First-principles data

Hf3Mn2In [Cmmm] by AM05 → mean atomic volume 17.1 Å^3/atom
IrAgCu$_{3}$ [Cm], biaxially strained by +1.2% in the (001) plane by HSE06 hybrid DFT → mean atomic volume 13.8 Å^3/atom
SrZn2N2 [P-3m1] by DFT (PBEsol) → mean atomic volume 13.2 Å^3/atom
HfPd$_{2}$Cu [I4/mmm] by PET-OMat-S (machine-learned potential) → mean atomic volume 15.5 Å^3/atom